Calculated properties

| Crystal | Symmetry | System | Method | Result |
|---|---|---|---|---|
| Ag3TiF7 | Cm, monoclinic | at the lattice parameters of Ag3HfF7 | r2SCAN | lowest optical phonon at the zone centre (negative if imaginary) 25.57 cm⁻¹ |
| orthorhombic CsPbBr3 | Pnma | +1.6% uniaxial strain along [001], other dimensions held | r2SCAN | lowest optical phonon at the zone centre (negative if imaginary) 18.15 cm⁻¹; mean electronic relative permittivity 3.586; long-wavelength refractive index (mean over directions) 1.894 |